Computed values

aluminum perrhenate (AlRe3O12) (No. 206) | r2SCANh | volume per atom: 19 Å³/atom
CoAl(BO3)2 (No. 155), temperature: 300, grain: 20 | r2SCAN | lattice thermal conductivity along the c axis at 300 K (BTE, r2SCAN): 34.93 W/mK
TlCuHfSe3 (No. 63) | r2SCAN | compression modulus: 42 GPa
Sn5Se7 (No. 12) | r2SCAN+rVV10 | ΔEf: -0.4 eV per atom
Lu4C3(100) (No. 220) | r2SCAN | specific surface energy: 1.8 J/m²
InGeAsS (No. 160) | HSE06 | calculated electronic band gap: 1.3 eV
MgBeSe2 (No. 122), temperature: 300 | Boltzmann equation in PET-MAD, on a structure that the potential relaxed and DFT didn't | average phonon thermal conductivity at 300 K from Boltzmann transport with an ML potential: 20.19 W/mK | lattice thermal conductivity along the most conductive direction at 300 K from the Boltzmann transport equation with a machine-learned potential: 21.13 W/mK | smallest principal value of the MLIP-based BTE lattice thermal conductivity tensor at 300 K: 18.30 W/mK | MLIP-based Boltzmann-transport lattice thermal conductivity anisotropy (highest/lowest direction) at 300 K: 1.15 | MLIP-BTE average κ_lat at 300 K with no isotope scattering: 22.30 W/mK | mean ratio of phonon linewidth to phonon frequency at 300 K from the Boltzmann equation with MLIP force constants: 0.56 %
Ba3N2 (R-3c) | r2SCAN+rVV10 | ΔEf: -0.6 eV per atom; vs experiment: Ba3N2 (phase not stated): formation enthalpy -363 kJ/mol, or -0.752 eV/atom (298 K)
CuGaGe2P4 (No. 82), temperature: 300 | r2SCAN+rVV10 | lattice thermal conductivity along the c axis at 300 K (BTE, r2SCAN): 51.08 W/mK | isotope effect P = κ_pure/κ_nat − 1 on the lattice thermal conductivity at 300 K in vdW-corrected r2SCAN: 9.1 %
Be2BPN4 (No. 7) | HSE06 | ΔEf: -1.1 eV per atom
Mg6As3P (No. 164), temperature: 300 | r2SCAN+rVV10 | phonon thermal conductivity κph in the direction where it is highest, from the Boltzmann equation with r2SCAN at 300 K: 1.39 W/mK | mean κ_lat at 300 K with no phonon–isotope scattering (r2SCAN phonon BTE): 1.30 W/mK | r2SCAN BTE 4ph share of heat-carrying phonon scattering at T = 300 K: 18.5 % | phonon MFP at 50% of cumulative κL at 300 K from the Boltzmann transport equation with r2SCAN: 14.3 nm | κL along a at 300 K (BTE, r2SCAN): 1.24 W/mK | BTE-calculated b-direction phonon thermal conductivity κph at 300 K in r2SCAN: 1.24 W/mK
BaO (P63/mmc) | a symmetry test for polarity (on r2SCAN's structure) | intrinsic coercive field: 0 MV/cm